Simulation summary

r²SCAN gives BaGaSn$_{3}$ (#107) an electron occupation of the 5p subshell per barium atom of 6.0, an occupied Ba 5p band centre relative to E$_{F}$ of -14.46 eV, an electron occupation of the 4s subshell per gallium atom of 1.2, an occupied Ga 4s band centre relative to E$_{F}$ of -6.63 eV, an electron occupation of the 4p subshell per gallium atom of 2.3 and an occupied Ga 4p band centre relative to E$_{F}$ of -3.66 eV.
r2SCAN+U predicts that NiTe$_{6}$O$_{13}$ (#148) has a calculated band gap of 3.43 eV.
r²SCAN predicts that Nb$_{3}$CuC (#63) has a density of states at the Fermi energy of 0.81 per eV per atom.
r²SCAN gives Cu$_{6}$Ag (#139) a K$_{0}$ of 150 GPa.
r2SCAN shifted to the HSE06 gap gives Sr2Ac3PaN6 (C2/m) a static index of refraction (electronic only) of 2.63, a high-frequency dielectric constant ε$_{∞}$ of 6.93, a refractive index at a wavelength of 589 nm of 2.89, a double refraction at long wavelengths of 0.087, a Δn(589 nm) of 0.237 and a direct absorption onset at α = 1 μm⁻¹ of 1.77 eV.
r²SCAN gives Nb4SnC2P (P-6m2) a λ$_{dip}$ (reflectance) of 600 nm and a dip reflectance of 49 %.
r2SCAN+rVV10 gives FrLuPo$_{2}$ (#166) a volume of 40.9 Å³/atom.
r2SCAN+U gives NaCd2CrF8 (Cmmm) a calculated band gap of 3.47 eV.
r2SCAN+rVV10 gives Cl7RhTl3 (Cm, monoclinic) an average Bader volume of Tl of 28.6 Å³, an average Bader volume of Rh of 13.0 Å³ and an average Bader volume of Cl of 27.9 Å³.
r²SCAN predicts that SrPb$_{2}$O$_{2}$Se (#11) has a calculated minimum direct energy gap of 2.45 eV and a calculated band gap in the presence of spin-orbit coupling of 2.09 eV.
r²SCAN gives BaAg$_{4}$S$_{3}$ (#63) a calculated band gap of 0.62 eV.
r²SCAN predicts that NiAuAs2 (P-3m1) has an electron occupation of the 4p subshell per arsenic atom of 3.5 and an occupied As 4p band centre relative to E$_{F}$ of -4.11 eV.
r²SCAN predicts that α-ThNi$_{2}$P$_{2}$ has a calculated band gap of 0.00 eV.
r²SCAN predicts that LuAgS2 (I41/amd) has an in-plane electron effective mass m*$_{ab}$ of 0.32 m₀ and an electron effective mass along c of 0.27 m₀.
r²SCAN predicts that SrCr6Ge6 (Amm2) has a maximum integrated spin magnetization within an atomic sphere of 3.08 μ_B.
r2SCAN+U gives VOF (#14) an electric field gradient V$_{zz}$ at V of -6.94 ×10²¹ V/m², an asymmetry parameter η of the V EFG tensor of 0.32, a magnitude of the V quadrupole coupling constant of 8.73 MHz, a max. NQR freq. (V) of 1.85 MHz, an electric field gradient V$_{zz}$ at O of 1.53 ×10²¹ V/m² and an asymmetry parameter η of the O EFG tensor of 1.